Computed values

| Crystal | Space group | Case | Method | Remark | Result |
|---|---|---|---|---|---|
| tetragonal IrPd3In4 | P4/mmm | - | MACE-MPA-0 (machine-learned potential) | doubtful: it relaxed to a cell whose proportions differ from the given one's by over 8% | lowest q = 0 optical phonon frequency ν_opt (minus sign if imaginary) 46.15 1/cm |
| Ca3Zn3S4Te2 | P3m1 | - | r²SCAN | - | mh* (harmonic average over directions) 0.776 m₀ |
| monoclinic InAl2P2Sb | Cm | - | DFT-LDA | doubtful | mh* (harmonic average over directions) 0.217 m₀ |
| half-Heusler ZrPdSn | - | +1% biaxial strain in the (111) plane | PBEsol on HSE06 bands with spin–orbit coupling | - | orientation-averaged electron mobility at room temperature 224.9 cm² V⁻¹ s⁻¹; mean mobility of electrons parallel to the strained plane at room temperature 228.8 cm² V⁻¹ s⁻¹; electron mobility perpendicular to the strained plane at room temperature 217.2 cm² V⁻¹ s⁻¹; μh (300 K, directional average) 176.7 cm² V⁻¹ s⁻¹; μh (strain-plane average, 300 K) 99.53 cm² V⁻¹ s⁻¹; 300 K hole mobility in the direction normal to the strained plane 331.1 cm² V⁻¹ s⁻¹ |
| HfTaNbIr | F-43m | - | DFT-LDA | - | average volume per atom 16.5 Å3/atom |
| tetragonal SrRhGa | P4/nmm | - | PBEsol+DMFT | - | maximum long-time d-shell magnetic moment in the paramagnetic phase 0.032 μB; largest instantaneous d-shell moment m_inst 1.112 μB; mass enhancement factor 1.029 |
| trigonal Al2Tl2SSe3 | P3m1 | - | GGA-PBEsol | - | bulk modulus 55 GPa |
| HfTa2C2 | Immm | - | GGA-PBEsol | - | lowest q = 0 optical phonon frequency ν_opt (minus sign if imaginary) 122.3 1/cm |